Relaxed structures from a DFT study of interstitial C at the threading edge (a-type) dislocation in AlN (P63mc)

They can include metastable forms and reference structures, such as a clean host or a free molecule. Learned potentials proposed many of the starting structures, and made any amorphous part.

The defect in the dipole's cell (Al340CN340, charge -2), relaxed in r2SCAN:
681
Lattice="26.4386 0 -0.0002 1.6211 26.9622 -0.0001 0 0 9.9566" pbc="T T T"
N 8.987 9.058 1.826
N 22.224 16.32 1.843
N 25.088 16.462 1.84
N 20.876 19.099 1.848
N 26.449 19.315 1.827
N 22.185 0.116 1.892
N 18.917 0.153 1.905
N 25.49 0.247 1.891
N 2.382 0.444 1.891
N 15.578 0.367 1.905
N 5.694 0.617 1.897
N 12.257 0.58 1.904
N 8.974 0.684 1.902
N 20.568 2.802 1.897
N 23.795 2.82 1.894
N 0.63 2.939 1.895
N 17.328 2.887 1.903
N 3.95 3.118 1.897
N 14.019 3.078 1.905
N 7.311 3.321 1.903
N 10.661 3.306 1.906
N 19.013 5.514 1.898
N 22.183 5.479 1.894
N 25.364 5.525 1.894
N 15.811 5.631 1.905
N 2.151 5.654 1.898
N 5.451 5.871 1.907
N 12.524 5.851 1.913
N 8.975 6.253 1.937
N 20.663 8.197 1.888
N 23.719 8.196 1.885
N 17.624 8.286 1.891
N 26.769 8.286 1.885
N 3.333 8.466 1.882
N 14.635 8.458 1.889
N 11.759 8.739 1.865
N 6.212 8.751 1.859
N 22.196 10.908 1.877
N 19.221 10.972 1.882
N 25.176 10.96 1.875
N 1.685 11.128 1.877
N 16.278 11.136 1.885
N 4.592 11.366 1.873
N 13.377 11.367 1.88
N 7.489 11.612 1.862
N 10.484 11.611 1.864
N 23.675 13.637 1.862
N 20.732 13.654 1.871
N 17.809 13.816 1.881
N 26.594 13.797 1.867
N 3.068 14.015 1.872
N 14.9 14.032 1.884
N 5.994 14.225 1.872
N 11.977 14.231 1.878
N 8.986 14.298 1.874
N 19.32 16.479 1.874
N 1.556 16.673 1.862
N 16.417 16.708 1.884
N 4.491 16.868 1.872
N 13.477 16.886 1.884
N 7.48 16.972 1.877
N 10.489 16.977 1.881
N 23.644 19.242 1.854
N 18.006 19.371 1.885
N 2.931 19.509 1.864
N 15.04 19.543 1.887
N 5.938 19.629 1.876
N 12.026 19.647 1.887
N 8.981 19.676 1.883
N 24.336 21.671 1.882
N 19.99 21.913 1.916
N 16.811 22.141 1.898
N 27.541 22.072 1.856
N 4.253 22.231 1.876
N 7.4 22.324 1.886
N 10.539 22.341 1.892
N 13.673 22.279 1.896
N 22.169 24.331 1.9
N 25.557 24.488 1.879
N 18.727 24.622 1.901
N 2.464 24.743 1.881
N 15.423 24.841 1.902
N 5.734 24.904 1.888
N 8.966 24.989 1.894
N 12.183 24.968 1.899
Al 22.218 18.077 2.443
Al 25.094 18.234 2.442
C 23.394 20.628 2.381
Al 26.084 21.044 2.445
Al 23.908 23.538 2.434
Al 22.178 1.927 2.471
Al 18.936 1.964 2.477
Al 25.449 2.045 2.471
Al 2.324 2.229 2.474
Al 15.639 2.156 2.482
Al 5.66 2.415 2.477
Al 12.31 2.375 2.483
Al 8.984 2.492 2.48
Al 20.589 4.603 2.479
Al 23.779 4.62 2.477
Al 0.562 4.73 2.478
Al 17.39 4.685 2.483
Al 3.84 4.902 2.482
Al 14.132 4.864 2.488
Al 7.21 5.109 2.502
Al 10.781 5.088 2.51
Al 19.114 7.314 2.485
Al 22.189 7.278 2.481
Al 25.271 7.323 2.481
Al 1.9 7.445 2.484
Al 16.063 7.427 2.489
Al 4.902 7.633 2.487
Al 13.07 7.618 2.493
Al 7.73 7.933 2.495
Al 10.24 7.927 2.498
Al 20.689 9.995 2.482
Al 23.698 9.993 2.479
Al 17.701 10.088 2.485
Al 26.697 10.084 2.479
Al 3.217 10.264 2.479
Al 14.752 10.262 2.486
Al 6.122 10.523 2.478
Al 11.851 10.517 2.482
Al 8.987 10.755 2.479
Al 22.196 12.698 2.475
Al 19.228 12.77 2.481
Al 25.171 12.751 2.472
Al 1.672 12.926 2.473
Al 16.297 12.941 2.484
Al 4.589 13.153 2.476
Al 13.385 13.16 2.483
Al 7.507 13.362 2.482
Al 10.47 13.363 2.485
Al 20.726 15.443 2.473
Al 23.681 15.414 2.465
Al 17.815 15.621 2.482
Al 26.596 15.59 2.462
Al 3.073 15.807 2.47
Al 14.905 15.834 2.484
Al 6.009 15.999 2.479
Al 11.968 16.008 2.485
Al 8.988 16.069 2.483
Al 19.389 18.279 2.483
Al 1.515 18.463 2.46
Al 16.488 18.514 2.482
Al 4.462 18.653 2.471
Al 13.517 18.675 2.485
Al 7.471 18.753 2.478
Al 10.501 18.76 2.483
Al 18.336 21.146 2.488
Al 2.723 21.285 2.456
Al 15.216 21.326 2.483
Al 5.85 21.412 2.469
Al 12.097 21.432 2.481
Al 8.977 21.461 2.476
Al 20.323 23.641 2.482
Al 27.299 23.831 2.452
Al 17.025 23.906 2.482
Al 4.137 24.01 2.463
Al 7.369 24.11 2.471
Al 10.573 24.129 2.477
Al 13.78 24.062 2.48
Al 22.164 26.18 2.466
Al 25.478 26.298 2.459
Al 18.82 26.398 2.479
Al 2.38 26.521 2.466
Al 15.501 26.623 2.481
Al 5.692 26.692 2.47
Al 8.968 26.784 2.475
Al 12.22 26.762 2.479
Al 21.34 20.76 2.612
N 7.697 7.845 4.347
N 8.987 10.725 4.335
N 23.694 15.374 4.34
N 26.619 15.554 4.347
N 22.216 18.015 4.291
N 25.085 18.177 4.297
N 26.069 21.078 4.338
N 23.911 23.555 4.337
N 18.933 1.997 4.39
N 22.183 1.956 4.384
N 25.455 2.074 4.381
N 15.632 2.193 4.393
N 2.327 2.261 4.383
N 5.663 2.443 4.391
N 12.3 2.408 4.398
N 8.982 2.517 4.395
N 20.591 4.617 4.384
N 23.781 4.635 4.381
N 0.562 4.749 4.382
N 17.391 4.703 4.389
N 3.836 4.925 4.387
N 14.131 4.888 4.395
N 7.221 5.14 4.396
N 10.755 5.127 4.401
N 19.118 7.309 4.378
N 22.19 7.276 4.376
N 25.269 7.321 4.373
N 1.887 7.437 4.371
N 16.076 7.417 4.378
N 4.871 7.609 4.365
N 13.099 7.592 4.372
N 10.27 7.837 4.35
N 20.687 9.978 4.371
N 23.702 9.977 4.368
N 17.694 10.067 4.374
N 26.705 10.066 4.367
N 3.224 10.242 4.367
N 14.745 10.238 4.375
N 6.126 10.494 4.358
N 11.846 10.486 4.363
N 19.214 12.738 4.367
N 22.197 12.67 4.36
N 25.186 12.724 4.357
N 1.692 12.898 4.361
N 16.278 12.911 4.374
N 4.606 13.13 4.363
N 13.367 13.133 4.371
N 7.515 13.341 4.357
N 10.46 13.34 4.359
N 20.715 15.397 4.351
N 17.793 15.583 4.37
N 3.089 15.786 4.359
N 14.884 15.805 4.374
N 6.019 15.982 4.363
N 11.953 15.988 4.37
N 8.986 16.054 4.366
N 19.361 18.233 4.37
N 1.508 18.448 4.35
N 16.464 18.484 4.373
N 4.462 18.642 4.362
N 7.469 18.746 4.37
N 13.501 18.66 4.377
N 10.494 18.751 4.374
N 21.279 20.778 4.447
N 18.287 21.143 4.383
N 2.72 21.29 4.365
N 15.195 21.327 4.385
N 5.848 21.417 4.373
N 12.087 21.435 4.383
N 8.972 21.466 4.379
N 20.35 23.728 4.397
N 17.018 23.944 4.397
N 27.298 23.865 4.365
N 4.137 24.031 4.374
N 7.368 24.127 4.38
N 10.568 24.145 4.385
N 13.772 24.082 4.39
N 22.167 26.225 4.389
N 25.484 26.335 4.374
N 18.813 26.451 4.392
N 2.384 26.557 4.376
N 5.695 26.721 4.383
N 15.491 26.661 4.395
N 8.967 26.807 4.387
N 12.214 26.787 4.392
Al 23.558 19.106 4.84
Al 24.263 21.722 4.821
Al 5.438 5.879 4.942
Al 12.54 5.858 4.948
Al 8.985 6.307 4.866
Al 8.987 9 4.948
Al 25.091 16.429 4.948
Al 26.384 19.303 4.946
Al 25.54 24.517 4.937
Al 22.176 0.134 4.955
Al 18.904 0.171 4.96
Al 25.486 0.271 4.952
Al 15.583 0.386 4.971
Al 2.38 0.47 4.959
Al 5.695 0.637 4.962
Al 12.263 0.595 4.969
Al 8.978 0.698 4.965
Al 20.566 2.814 4.963
Al 23.793 2.836 4.96
Al 17.326 2.902 4.965
Al 0.627 2.96 4.959
Al 3.948 3.142 4.96
Al 14.023 3.097 4.967
Al 7.312 3.345 4.957
Al 10.664 3.328 4.96
Al 19.017 5.519 4.965
Al 22.182 5.486 4.964
Al 25.359 5.535 4.961
Al 15.823 5.638 4.964
Al 2.14 5.665 4.957
Al 20.663 8.194 4.968
Al 23.717 8.194 4.966
Al 17.629 8.279 4.971
Al 26.765 8.281 4.966
Al 14.644 8.444 4.973
Al 3.326 8.453 4.967
Al 6.216 8.717 4.96
Al 11.757 8.706 4.964
Al 22.194 10.9 4.968
Al 19.215 10.963 4.971
Al 25.179 10.95 4.965
Al 1.692 11.112 4.965
Al 16.273 11.123 4.973
Al 4.603 11.346 4.966
Al 13.369 11.347 4.971
Al 7.501 11.586 4.967
Al 10.475 11.585 4.969
Al 20.722 13.643 4.967
Al 23.675 13.623 4.962
Al 17.8 13.807 4.973
Al 26.604 13.777 4.958
Al 3.08 13.999 4.962
Al 14.892 14.017 4.973
Al 6.007 14.207 4.967
Al 11.969 14.214 4.972
Al 8.989 14.285 4.969
Al 22.208 16.307 4.951
Al 19.317 16.479 4.976
Al 1.555 16.659 4.954
Al 16.418 16.697 4.974
Al 4.496 16.854 4.964
Al 13.477 16.873 4.975
Al 7.484 16.963 4.969
Al 10.491 16.968 4.973
Al 20.88 19.119 5.05
Al 18.029 19.363 4.976
Al 2.908 19.499 4.959
Al 15.058 19.532 4.979
Al 5.931 19.624 4.966
Al 12.034 19.641 4.976
Al 8.983 19.673 4.971
Al 16.836 22.134 4.985
Al 27.515 22.08 4.952
Al 4.241 22.237 4.96
Al 7.398 22.33 4.966
Al 10.546 22.345 4.971
Al 13.688 22.278 4.975
Al 22.113 24.357 4.953
Al 18.748 24.633 4.992
Al 2.453 24.765 4.953
Al 5.731 24.921 4.961
Al 15.44 24.85 4.976
Al 8.97 25.001 4.966
Al 12.192 24.978 4.97
Al 20.004 21.892 5.068
N 23.573 19 6.713
N 24.224 21.812 6.744
N 11.759 8.74 6.843
N 6.212 8.751 6.837
N 8.987 9.058 6.804
N 7.489 11.613 6.84
N 10.484 11.612 6.843
N 20.724 13.637 6.846
N 23.677 13.619 6.84
N 26.599 13.787 6.845
N 22.208 16.258 6.817
N 25.099 16.427 6.826
N 1.552 16.676 6.841
N 4.489 16.87 6.85
N 26.395 19.323 6.826
N 2.912 19.509 6.843
N 27.494 22.067 6.845
N 22.183 0.127 6.874
N 18.913 0.167 6.881
N 25.493 0.256 6.866
N 2.382 0.444 6.869
N 15.573 0.381 6.885
N 5.693 0.616 6.875
N 12.256 0.581 6.883
N 8.973 0.684 6.881
N 20.568 2.808 6.875
N 23.795 2.823 6.873
N 0.631 2.941 6.872
N 17.326 2.892 6.881
N 3.95 3.118 6.875
N 14.017 3.082 6.884
N 7.31 3.321 6.881
N 10.66 3.306 6.885
N 19.013 5.515 6.876
N 22.183 5.48 6.872
N 25.365 5.526 6.872
N 15.81 5.632 6.883
N 2.152 5.654 6.876
N 5.452 5.871 6.885
N 12.523 5.853 6.892
N 8.975 6.253 6.915
N 20.662 8.196 6.866
N 23.72 8.195 6.863
N 17.623 8.285 6.869
N 26.77 8.284 6.863
N 3.334 8.466 6.86
N 14.634 8.459 6.867
N 22.195 10.902 6.855
N 19.218 10.968 6.86
N 25.177 10.955 6.853
N 1.687 11.124 6.855
N 16.278 11.137 6.864
N 4.593 11.366 6.851
N 13.376 11.367 6.858
N 17.808 13.819 6.86
N 3.068 14.017 6.851
N 14.899 14.032 6.862
N 5.994 14.226 6.85
N 11.976 14.231 6.856
N 8.986 14.299 6.852
N 19.321 16.486 6.854
N 16.414 16.708 6.862
N 13.476 16.885 6.862
N 7.479 16.973 6.856
N 10.488 16.977 6.86
N 20.919 19.122 6.891
N 18.002 19.37 6.855
N 15.039 19.54 6.866
N 5.93 19.629 6.855
N 12.024 19.646 6.866
N 8.978 19.676 6.862
N 19.87 21.993 6.883
N 16.79 22.139 6.873
N 4.237 22.228 6.857
N 7.395 22.323 6.864
N 10.536 22.341 6.869
N 13.667 22.278 6.873
N 22.166 24.36 6.883
N 25.558 24.521 6.854
N 2.459 24.741 6.859
N 18.714 24.662 6.899
N 15.421 24.844 6.881
N 5.731 24.903 6.867
N 8.964 24.988 6.873
N 12.181 24.968 6.877
Al 25.452 2.05 7.449
Al 23.681 15.393 7.442
Al 26.602 15.578 7.442
Al 3.07 15.812 7.449
Al 22.187 17.998 7.442
Al 25.036 18.209 7.416
Al 1.483 18.473 7.435
Al 4.448 18.655 7.449
Al 22.866 20.576 7.392
Al 25.949 21.078 7.396
Al 2.692 21.285 7.433
Al 5.841 21.412 7.447
Al 23.909 23.572 7.406
Al 27.286 23.837 7.427
Al 4.132 24.008 7.441
Al 7.367 24.11 7.449
Al 22.156 26.192 7.445
Al 25.482 26.317 7.436
Al 2.378 26.522 7.443
Al 5.691 26.691 7.448
Al 22.177 1.934 7.45
Al 18.935 1.971 7.455
Al 2.324 2.23 7.452
Al 15.636 2.163 7.462
Al 5.66 2.414 7.455
Al 12.309 2.376 7.461
Al 8.984 2.492 7.458
Al 20.588 4.606 7.457
Al 23.779 4.622 7.455
Al 0.564 4.732 7.456
Al 17.389 4.688 7.461
Al 3.841 4.901 7.46
Al 14.13 4.867 7.466
Al 7.21 5.109 7.48
Al 10.781 5.089 7.488
Al 19.113 7.314 7.463
Al 22.189 7.278 7.46
Al 25.272 7.323 7.459
Al 1.901 7.444 7.462
Al 16.062 7.428 7.467
Al 4.903 7.633 7.465
Al 13.069 7.619 7.471
Al 7.73 7.933 7.473
Al 10.24 7.927 7.476
Al 20.688 9.993 7.46
Al 23.699 9.99 7.457
Al 17.699 10.086 7.464
Al 26.699 10.081 7.457
Al 3.218 10.263 7.458
Al 14.752 10.263 7.464
Al 6.122 10.523 7.456
Al 11.851 10.518 7.46
Al 8.987 10.755 7.457
Al 22.193 12.691 7.453
Al 25.174 12.743 7.451
Al 19.222 12.762 7.459
Al 1.675 12.921 7.452
Al 16.296 12.943 7.462
Al 4.589 13.154 7.455
Al 13.384 13.16 7.462
Al 7.506 13.363 7.461
Al 10.469 13.363 7.463
Al 20.709 15.419 7.451
Al 17.815 15.628 7.463
Al 14.904 15.834 7.463
Al 6.007 16 7.457
Al 11.966 16.008 7.464
Al 8.987 16.069 7.461
Al 19.406 18.316 7.473
Al 16.492 18.515 7.465
Al 13.516 18.674 7.464
Al 7.466 18.754 7.456
Al 10.499 18.76 7.461
Al 18.352 21.152 7.46
Al 15.211 21.326 7.461
Al 12.094 21.432 7.458
Al 8.973 21.461 7.454
Al 20.324 23.615 7.48
Al 17.03 23.902 7.455
Al 10.572 24.129 7.455
Al 13.78 24.061 7.457
Al 18.817 26.418 7.466
Al 15.501 26.625 7.459
Al 8.967 26.783 7.453
Al 12.22 26.762 7.456
N 23.104 20.682 9.181
N 1.887 7.438 9.35
N 4.871 7.61 9.344
N 7.697 7.845 9.325
N 10.27 7.837 9.328
N 20.687 9.976 9.349
N 23.702 9.977 9.346
N 26.704 10.067 9.346
N 3.224 10.243 9.345
N 6.126 10.495 9.336
N 11.845 10.486 9.342
N 8.987 10.725 9.314
N 19.211 12.732 9.347
N 22.195 12.668 9.339
N 25.184 12.725 9.337
N 1.691 12.899 9.341
N 4.605 13.13 9.341
N 13.366 13.132 9.35
N 7.514 13.341 9.335
N 10.459 13.34 9.338
N 20.703 15.382 9.333
N 23.681 15.377 9.321
N 17.786 15.576 9.35
N 26.617 15.554 9.329
N 3.086 15.788 9.337
N 6.018 15.982 9.341
N 11.952 15.988 9.349
N 8.985 16.054 9.344
N 22.167 18.011 9.32
N 19.328 18.213 9.339
N 25.051 18.183 9.303
N 1.498 18.451 9.321
N 4.458 18.642 9.34
N 7.467 18.746 9.348
N 26.043 21.103 9.315
N 2.717 21.29 9.34
N 27.303 23.876 9.344
N 18.932 1.995 9.37
N 22.181 1.958 9.364
N 25.459 2.081 9.359
N 15.635 2.188 9.374
N 2.328 2.263 9.361
N 5.663 2.444 9.369
N 12.3 2.409 9.376
N 8.982 2.518 9.373
N 20.591 4.617 9.363
N 23.781 4.636 9.36
N 17.391 4.702 9.368
N 0.563 4.752 9.36
N 3.836 4.925 9.365
N 14.132 4.886 9.373
N 7.221 5.141 9.375
N 10.755 5.127 9.38
N 19.118 7.308 9.356
N 22.19 7.276 9.354
N 25.269 7.321 9.352
N 16.076 7.416 9.357
N 13.099 7.591 9.35
N 17.693 10.065 9.353
N 14.744 10.236 9.353
N 16.276 12.908 9.352
N 14.882 15.804 9.353
N 16.453 18.484 9.356
N 13.495 18.659 9.356
N 10.491 18.751 9.352
N 18.216 21.146 9.357
N 15.172 21.329 9.367
N 5.846 21.417 9.35
N 12.079 21.435 9.361
N 8.969 21.466 9.356
N 20.381 23.643 9.398
N 23.955 23.625 9.357
N 17.012 23.944 9.374
N 4.138 24.032 9.353
N 7.367 24.128 9.359
N 10.567 24.145 9.364
N 13.768 24.084 9.369
N 22.16 26.224 9.37
N 18.823 26.435 9.381
N 25.496 26.361 9.354
N 2.387 26.561 9.354
N 5.695 26.721 9.361
N 15.491 26.662 9.373
N 8.967 26.807 9.366
N 12.213 26.788 9.37
Al 8.985 6.307 9.845
Al 22.176 0.134 9.93
Al 18.906 0.168 9.941
Al 25.492 0.282 9.932
Al 15.587 0.377 9.948
Al 2.381 0.472 9.937
Al 5.695 0.637 9.94
Al 12.263 0.595 9.946
Al 8.978 0.698 9.943
Al 20.565 2.814 9.941
Al 23.793 2.837 9.937
Al 17.327 2.901 9.944
Al 0.629 2.964 9.938
Al 3.948 3.143 9.938
Al 14.025 3.094 9.945
Al 7.312 3.345 9.935
Al 10.665 3.327 9.938
Al 19.017 5.519 9.944
Al 22.182 5.486 9.942
Al 25.359 5.535 9.939
Al 15.823 5.637 9.942
Al 2.141 5.666 9.936
Al 5.439 5.88 9.921
Al 12.541 5.856 9.927
Al 20.663 8.194 9.947
Al 23.717 8.194 9.945
Al 17.628 8.278 9.95
Al 26.765 8.281 9.944
Al 3.326 8.454 9.945
Al 6.216 8.717 9.938
Al 11.757 8.705 9.942
Al 8.987 9 9.927
Al 22.193 10.899 9.946
Al 25.178 10.951 9.944
Al 1.692 11.112 9.944
Al 4.603 11.347 9.944
Al 13.369 11.347 9.95
Al 7.501 11.586 9.945
Al 10.475 11.584 9.947
Al 20.718 13.636 9.947
Al 23.671 13.626 9.939
Al 17.798 13.804 9.949
Al 26.603 13.778 9.937
Al 3.079 14 9.94
Al 6.006 14.208 9.945
Al 8.988 14.285 9.947
Al 22.184 16.303 9.934
Al 25.085 16.429 9.916
Al 19.313 16.479 9.945
Al 1.551 16.663 9.93
Al 16.417 16.698 9.949
Al 4.494 16.855 9.942
Al 7.483 16.963 9.947
Al 23.523 19.082 9.878
Al 20.827 19.273 9.883
Al 26.376 19.317 9.9
Al 18.027 19.365 9.948
Al 2.903 19.499 9.933
Al 5.928 19.624 9.943
Al 8.98 19.673 9.949
Al 20.023 21.7 9.912
Al 24.302 21.806 9.86
Al 27.514 22.083 9.911
Al 4.24 22.237 9.934
Al 7.397 22.33 9.943
Al 10.541 22.345 9.949
Al 22.13 24.351 9.926
Al 18.761 24.595 9.945
Al 25.559 24.551 9.917
Al 2.456 24.769 9.931
Al 5.732 24.922 9.939
Al 15.438 24.853 9.949
Al 8.969 25.001 9.944
Al 12.19 24.979 9.948
Al 14.643 8.444 9.951
Al 19.214 10.96 9.95
Al 16.272 11.121 9.951
Al 14.891 14.017 9.951
Al 11.968 14.214 9.951
Al 13.476 16.873 9.953
Al 10.49 16.968 9.951
Al 15.051 19.534 9.955
Al 12.03 19.641 9.953
Al 16.805 22.143 9.955
Al 13.676 22.281 9.954
